Formula; Symmetry; Method; Result
CaMn2AsO4; C2; r²SCAN+U; "Bader volume averaged over Ca sites 12.1 Å^3; Bader volume averaged over Mn sites 11.2 Å^3; Bader volume averaged over As sites 16.6 Å^3; Bader volume averaged over O sites 14.3 Å^3"
MgAg6Zn2; C2/c; r2SCAN meta-GGA; "Bader volume averaged over Mg sites 6.1 Å^3; Bader volume averaged over Ag sites 19.5 Å^3; Bader volume averaged over Zn sites 13.8 Å^3"
CsNaSnF6; P312; r2SCAN meta-GGA; "Bader volume averaged over Cs sites 37.9 Å^3; Bader volume averaged over Na sites 8.4 Å^3; Bader volume averaged over Sn sites 9.4 Å^3; Bader volume averaged over F sites 18.0 Å^3"
C14H6CaCuN2O8; P21/c; r²SCAN+rVV10; "Bader volume averaged over Ca sites 12.0 Å^3; Bader volume averaged over Cu sites 11.0 Å^3; Bader volume averaged over C sites 8.2 Å^3; Bader volume averaged over O sites 16.3 Å^3; Bader volume averaged over N sites 12.9 Å^3; Bader volume averaged over H sites 6.0 Å^3"
Tl5AsS4Cl2; Amm2; r²SCAN+rVV10; "Bader volume averaged over Tl sites 30.8 Å^3; Bader volume averaged over As sites 14.3 Å^3; Bader volume averaged over S sites 28.9 Å^3; Bader volume averaged over Cl sites 31.1 Å^3"
CsUPo2; P63/mmc; r²SCAN+rVV10; "Bader volume averaged over Cs sites 41.0 Å^3; Bader volume averaged over U sites 26.2 Å^3; Bader volume averaged over Po sites 53.6 Å^3"
Mg3Co2P2; Cmcm; r2SCAN meta-GGA; "Bader volume averaged over Mg sites 5.9 Å^3; Bader volume averaged over Co sites 17.8 Å^3; Bader volume averaged over P sites 23.9 Å^3"
CsBa2Mn2H11; I4/mmm; r2SCAN meta-GGA; "Bader volume averaged over Cs sites 40.4 Å^3; Bader volume averaged over Ba sites 27.0 Å^3; Bader volume averaged over Mn sites 12.0 Å^3; Bader volume averaged over H sites 11.7 Å^3"